Computed values

* FeCa2TeO6 [No. 14]: r2SCAN+U free energy of adsorbed OH 0.99 eV, overpotential of oxygen evolution 0.89 V, free energy of the step from OH to O 2.12 eV, distance from 1.6 eV of the free energy of the step from OH to O 0.52 eV
* Cd2MgSe2S [No. 36]: HSE06 with spin-orbit coupling where it matters, at 300 K density-of-states mass of the holes in HSE06 1.21 mₑ
* Rb2SrBr4 [Pbam], (111) surface: r2SCAN+rVV10 surface energy 0.28 J/m2
* Au5Ca4Ge3 (001) [No. 8]: the study of adsorption in BEEF-vdW (on RPBE's structures) spread of the adsorption energy of H over BEEF-vdW's ensemble 0.09 eV, spread of the adsorption energy of OOH over BEEF-vdW's ensemble 0.50 eV, spread of the adsorption energy of H less that of OOH over BEEF-vdW's ensemble 0.50 eV
* Y2PbO2 (103) [No. 139]: r2SCAN meta-GGA work function 3.33 eV
* scheelite-type sodium rhenate(VII), gap: HSE06: the Bethe-Salpeter equation (on r2SCAN's bands) binding energy of the lowest singlet exciton by the Bethe-Salpeter equation 2.189 eV, height of the first bright exciton above the lowest singlet 446 meV, separation of the lowest singlet from the first that isn't dark 195 meV, total oscillator strength of the first bright exciton 0.38 per nm³, best-polarised oscillator strength of the first bright exciton 1.1 per nm³, height of the lowest singlet exciton above the lowest triplet 435.2 meV
* HfZr [P-6m2]: DFT-LDA density 10.51 g/cm³, energy above competing phases 30 meV/atom, states at Fermi level 0.88 per eV per atom
* spinel nickel orthogermanate (100): r2SCAN meta-GGA surface energy 1.60 J/m2
* GaPt3 (101) [No. 127]: the study of adsorption in HSE06+D4 (starting from r2SCAN's structures) adsorption energy of CO by HSE06+D4 -2.16 eV
* Ga2CuLi2 [No. 166]: r2SCAN meta-GGA volume 13.6 Å³/atom
* CoY4Se3 [No. 221]: r2SCAN meta-GGA formation energy -1.41 eV/atom
* Ga17Ru7Zr6 [No. 225]: r2SCAN meta-GGA bulk modulus 161 GPa
* TaNb2Au [Cmmm], (010) surface: r2SCAN meta-GGA surface energy 2.15 J/m2
* olivine-type MgCaGeO4 (100): r2SCAN meta-GGA ionization energy 4.06 eV
* GaLa2N3 [No. 15]: r2SCAN meta-GGA net magnetic moment 0.00 μB/atom
* Zr4MgN5 [No. 87]: DFT (PBEsol) bulk modulus 246 GPa
* HgAg2GeS4 [No. 7]: r2SCAN meta-GGA net magnetic moment 0.00 μB/atom
* BePr2Sb4 [No. 115]: r2SCAN meta-GGA formation energy -0.83 eV/atom
* Al2SiTe (001) [No. 12]: r2SCAN meta-GGA ionization energy 4.51 eV
* Na3AgSn2O6 [C2/m]: HSE06 hybrid DFT calculated least direct gap 2.40 eV, density 5.66 g/cm³, energy above competing phases 41 meV/atom
* Ca3Ru2O7 (bilayer calcium ruthenate) [No. 36], (100) surface: r2SCAN meta-GGA (remark: on (100), nearest to Ca and O) barrier to splitting adsorbed H2 in r2SCAN 0.14 eV, barrier to splitting gaseous H2 in r2SCAN 0.031 eV, transition-state energy for splitting H2 in r2SCAN 0.03 eV
* AgCuS (copper silver sulfide) [No. 63], neutral copper vacancy: r2SCAN meta-GGA change of the net moment by a vacancy 0.00 μB
* Ti3Sr3O8 [No. 12]: r2SCAN meta-GGA density 4.92 g/cm³, energy above competing phases 46 meV/atom, cohesive energy 6.28 eV/atom, states at Fermi level 0.21 per eV per atom
* In4PbTe7 [No. 31]: HSE06 hybrid DFT calculated least direct gap 2.11 eV, calculated band gap with spin-orbit coupling 1.78 eV